Calculated properties

crystal  symmetry  case  functional  remark  substitutional energy [eV]
CaS₂O₆  -  sodium-on-calcium substitution in a sheet, 1 of 4 replaced  MS1  doubtful: it includes the strain energy of another functional's geometry  5.43
Hf₅CuSb₃  P6₃/mcm, No. 193  silicon-on-antimony substitution, 1 of 12 replaced  PET-MAD-S 1.6 (machine-learned potential)  -  -0.33
Sn2OF5  C2/m  Cl substituting for O, 1 in 4  GGA-PBEsol  -  3.24
CaY2Au2CuIn3  Cm  Pt substituting for Au, 1 in 6  SevenNet-l3i5 (machine-learned potential)  -  -0.71